{"formula": "HfZr3Au2", "sg": "P4mm", "xc": "rev-vdW-DF2", "DOS within ~0.2 eV of E_F [states/eV per atom]": 0.527}
{"formula": "Ta₂Nb₂CN", "sg": "P3m1", "case": "-1% biaxial strain parallel to (0001)", "xc": "PBEsol", "DOS within ~0.2 eV of E_F [states/eV per atom]": 0.380, "ΔE vs. the undeformed cell [meV per atom]": 4.278, "mean biaxial stress (tension positive) [GPa]": -4.874}
{"formula": "CaMgBi", "sg": "I4/mmm", "xc": "BEEF-vdW", "DOS within ~0.2 eV of E_F [states/eV per atom]": 0.231, "modulus of rigidity (Hill average) [GPa]": 22.28, "VRH Young's modulus [GPa]": 55.27, "C11 [GPa]": 67.07, "C12 [GPa]": 29.66, "C13 [GPa]": 13.82}
{"formula": "FeNi4", "sg": "I4/m", "xc": "LDA", "DOS within ~0.2 eV of E_F [states/eV per atom]": 1.226, "electron spin polarization in an energy window around E_F [%]": -73.71, "maximum local spin moment [μB]": 2.799}
{"formula": "Ge₆SiC", "sg": "P3m1", "case": "+1.5% biaxial strain in (0001), no Poisson relaxation", "xc": "GFN1-xTB (tight binding)", "DOS within ~0.2 eV of E_F [states/eV per atom]": 0.140, "ΔE vs. the undeformed cell [meV per atom]": 6.400, "mean biaxial stress (tension positive) [GPa]": 3.036}
{"formula": "NiCuIn₄", "sg": "I422", "xc": "r2SCAN+rVV10", "remark": "doubtful", "DOS within ~0.2 eV of E_F [states/eV per atom]": 0.426}
{"formula": "Ta5In3", "sg": "Cmmm", "xc": "HSE06", "DOS within ~0.2 eV of E_F [states/eV per atom]": 0.422}
{"formula": "LaZn₃", "sg": "Pmmn", "case": "at the lattice parameters of LaAl₃", "xc": "vdW-DF-C09", "DOS within ~0.2 eV of E_F [states/eV per atom]": 0.834}
{"formula": "Ga₂Al", "sg": "P4/mmm", "xc": "HSE06", "remark": "doubtful", "DOS within ~0.2 eV of E_F [states/eV per atom]": 0.362}
{"formula": "Ti₃W₂V", "sg": "P4/mmm", "xc": "HSE06", "remark": "not the ground state; doubtful: it relaxed to a cell whose proportions differ from the given one's by over 8%", "DOS within ~0.2 eV of E_F [states/eV per atom]": 0.900, "modulus of rigidity (Hill average) [GPa]": 41.49, "VRH Young's modulus [GPa]": 115.7, "C11 [GPa]": 255.2, "C12 [GPa]": 158.8, "C13 [GPa]": 128.1}
{"formula": "VAu₅", "sg": "P4/mmm", "xc": "HSE06", "remark": "not the ground state; doubtful", "DOS within ~0.2 eV of E_F [states/eV per atom]": 0.470}
{"formula": "YAu₄Sn", "sg": "P6/mmm", "xc": "WC", "DOS within ~0.2 eV of E_F [states/eV per atom]": 0.451}
{"formula": "Sc2Ni2Ge", "sg": "Immm", "xc": "r2SCAN+rVV10", "DOS within ~0.2 eV of E_F [states/eV per atom]": 0.683}
{"formula": "Ru₂RhNiAl₄", "sg": "Pmm2", "case": "-3% uniaxial deformation along [100], cell otherwise fixed", "xc": "HISS", "DOS within ~0.2 eV of E_F [states/eV per atom]": 0.139, "ΔE vs. the undeformed cell [meV per atom]": 15.19, "uniaxial stress σ (positive in tension) [GPa]": -13.07}
{"formula": "LaPd₂GeSi", "sg": "I4mm", "case": "at the lattice parameters of LaCu₂GeSi", "xc": "HSE06", "DOS within ~0.2 eV of E_F [states/eV per atom]": 0.413}
{"formula": "CoPt₂NiAl₄", "sg": "Cmmm", "xc": "r²SCAN", "DOS within ~0.2 eV of E_F [states/eV per atom]": 0.444}